Calculated properties

* bare AlN(10-10), surface Al atom (bonded to 3 N, and to C of the adsorbate; 0.1 Å above the adsorbate-free surface's top heavy atom) beside intact adsorbed AlEt3, coverage 1.08 per nm²: r²SCAN+rVV10 (remark: partly dissociated, with a bond stretched by over 18%; at best metastable, as a reacted form is lower) shortest Al–N bond length 1.87 Å, length of the longest aluminum–nitrogen bond 1.90 Å, bond length between surface Al and adsorbate C 2.08 Å